Simulation summary

Within a search for hops corrected in HSE06 (with a learned potential, which alone relaxed some or all structures), LuInO3 in P63cm (ion: Cu, by: interstitial, directions: 1) is found to have an E<sub>m</sub> (Cu_i, lowest-barrier path, HSE06) of 0.88 eV.
Within HSE06 (on a learned potential's structures, which DFT didn't relax again where its forces were small, with any size correction from that potential's own relaxations, and in HSE06's lattice), Cs<sub>2</sub>HfO<sub>3</sub> in Cmce, No. 64 is found to have an E<sub>m</sub> (Cu_i, lowest-barrier path, HSE06) of 1.29 eV.
CaCo2O4 in I41/a was studied in a search for hops corrected in HSE06 (with a learned potential, which alone relaxed some or all structures) (remark: here with no correction for the supercell's size), where its E<sub>m</sub> (Cu_i, lowest-barrier path, HSE06) equals 0.56 eV.
Within HSE06 (on a learned potential's structures, which DFT didn't relax again where its forces were small, with any size correction from that potential's own relaxations, and in HSE06's lattice), magnesium orthovanadate (Mg<sub>3</sub>V<sub>2</sub>O<sub>8</sub>) in Cmce, No. 64 (ion: Cu, by: interstitial, directions: 1) is found to have an E<sub>m</sub> (Cu_i, lowest-barrier path, HSE06) of 0.79 eV.
Within a search for hops corrected in HSE06 (with a learned potential, which alone relaxed some or all structures), zirconia (ZrO<sub>2</sub>) in P4<sub>2</sub>/nmc, No. 137 (ion: Cu, by: interstitial, directions: 1) (remark: here with no correction for the supercell's size) is found to have an E<sub>m</sub> (Cu_i, lowest-barrier path, HSE06) of 1.49 eV.
Cu<sub>2</sub>SiTeSe<sub>2</sub> in Cc, No. 9 (ion: Cu, by: interstitial, directions: 1) was studied in a search for hops corrected in HSE06 (with a learned potential, which alone relaxed some or all structures), where its E<sub>m</sub> (Cu_i, lowest-barrier path, HSE06) equals 0.25 eV.
lanthanum(III) tungstate (La<sub>2</sub>W<sub>3</sub>O<sub>12</sub>) in C2/c, No. 15 (ion: Cu, by: interstitial, directions: 1) was studied in HSE06 (on a learned potential's structures, which DFT didn't relax again where its forces were small, with any size correction from that potential's own relaxations, and in HSE06's lattice), where its E<sub>m</sub> (Cu_i, lowest-barrier path, HSE06) equals 1.95 eV.
Within HSE06 (on a learned potential's structures, which DFT didn't relax again where its forces were small, with any size correction from that potential's own relaxations, and in HSE06's lattice), LaLuSi2B2O10 in Pc (ion: Cu, by: interstitial, directions: 1) is found to have an E<sub>m</sub> (Cu_i, lowest-barrier path, HSE06) of 3.66 eV.
thortveitite (scandium disilicate) in C2/m, No. 12 was studied in a search for hops corrected in HSE06 (with a learned potential, which alone relaxed some or all structures), where its E<sub>m</sub> (Cu_i, lowest-barrier path, HSE06) equals 0.74 eV.
Within a search for hops corrected in HSE06 (with a learned potential, which alone relaxed some or all structures), SmPaO4 in Fd-3m (ion: Cu, by: interstitial, directions: 1) is found to have an E<sub>m</sub> (Cu_i, lowest-barrier path, HSE06) of 2.79 eV.
Within HSE06 (on a learned potential's structures, which DFT didn't relax again where its forces were small, with any size correction from that potential's own relaxations, and in HSE06's lattice), BaSrNiWO<sub>6</sub> in F-43m, No. 216 (remark: here with no correction for the supercell's size) is found to have an E<sub>m</sub> (Cu_i, lowest-barrier path, HSE06) of 0.79 eV.
ordered Hf<sub>0.5</sub>Zr<sub>0.5</sub>O<sub>2</sub> in P2<sub>1</sub>/c, No. 14 (ion: Cu, by: interstitial, directions: 1) was studied in a search for hops corrected in HSE06 (with a learned potential, which alone relaxed some or all structures), where its E<sub>m</sub> (Cu_i, lowest-barrier path, HSE06) equals 1.85 eV.
Within a search for hops corrected in HSE06 (with a learned potential, which alone relaxed some or all structures), bismuth oxide (Bi<sub>2</sub>O<sub>3</sub>) in Pbcn, No. 60 (ion: Cu, by: interstitial, directions: 1) is found to have an E<sub>m</sub> (Cu_i, lowest-barrier path, HSE06) of 0.58 eV.
La<sub>5</sub>Al<sub>3</sub>Ti<sub>3</sub>O<sub>18</sub> in P-1, No. 2 (ion: Cu, by: interstitial, directions: 1) was studied in HSE06 (on a learned potential's structures, which DFT didn't relax again where its forces were small, with any size correction from that potential's own relaxations, and in HSE06's lattice), where its E<sub>m</sub> (Cu_i, lowest-barrier path, HSE06) equals 5.26 eV.
4H-barium manganite (ion: Cu, by: interstitial, directions: 1) was studied in a search for hops corrected in HSE06 (with a learned potential, which alone relaxed some or all structures), where its E<sub>m</sub> (Cu_i, lowest-barrier path, HSE06) equals 2.75 eV.
Within HSE06 (on a learned potential's structures, which DFT didn't relax again where its forces were small, with any size correction from that potential's own relaxations, and in HSE06's lattice), LiSc<sub>2</sub>Ti<sub>2</sub>N<sub>5</sub> in C2, No. 5 (ion: Cu, by: interstitial, directions: 1) is found to have an E<sub>m</sub> (Cu_i, lowest-barrier path, HSE06) of 2.98 eV.